formula & space group & case & theory & result \\
\hline
Be$_{3}$Zn$_{3}$Se$_{5}$Te & #156 & - & SevenNet-0 (machine-learned potential) & Hill-averaged shear modulus G$_{H}$ 24.89 GPa; Hill-averaged Young's modulus 65.97 GPa; single-crystal elastic constant C11 95.85 GPa; single-crystal elastic constant C12 46.68 GPa; single-crystal elastic constant C13 41.01 GPa; single-crystal elastic constant C33 118.9 GPa \\
C10H6Tl2F4N4 & C2/m & at 3 GPa & N12 & conduction-band effective mass 1.64 mₑ \\